| formula | symmetry | theory | formation enthalpy [eV atom⁻¹] |
|---|---|---|---|
| triclinic C$_{11}$H$_{11}$BrO$_{2}$ | P-1 | r2SCAN+rVV10 | -0.18 |
| triclinic Sc(NH$_{3}$)$_{3}$Cl$_{3}$ | P-1 | r2SCAN+rVV10 | -1.00 |
| cubic CrMnIrGe | F-43m | DFT (r2SCAN) | -0.28 |
| tetragonal K$_{10}$O$_{3}$Br$_{4}$ | I4/mmm | r2SCAN+rVV10 | -1.58 |
| monoclinic Au$_{8}$Sn$_{2}$Bi | C2/m | DFT (r2SCAN) | 0.02 |
| rhombohedral Rb$_{2}$Ca(CO$_{3}$)$_{2}$ | R-3m | DFT (r2SCAN) | -2.16 |
| monoclinic C$_{17}$H$_{18}$O$_{4}$ | Cc | r2SCAN+rVV10 | -0.18 |
| rhombohedral Eu$_{6}$RuO$_{12}$ | R-3 | DFT (r2SCAN) | -2.74 |